Computed values

Q: What does SevenNet-0 (machine-learned potential) give for a N-for-C substitution (site 4 of 6) in triclinic ordered Sn1.5Si2.5GeC3 (P1, No. 1) (substituted fraction x = 1/12)?
A: The substitution energy E_sub is -1.7 eV.